Calculated properties

Q: What does rev-vdW-DF2 give for the band of the Si-O stretch of OH bonded to Hf and Si (one mode per cell) at the reacting site after the step O-HfBr3* + H2O → O-HfBr2(OH)* + HBr (earlier: HfBr4 binds at O-H and loses Br as HBr) on (101)-oriented alpha-cristobalite SiO2 with 4.9 Q3 Si-OH surface sites per nm² (in-plane cell area of 1.6 nm²) (remark: not checked against measurements; the product may have lower forms)?
A: The infrared intensity (per cell, field normal to the surface) is 30 km/mol.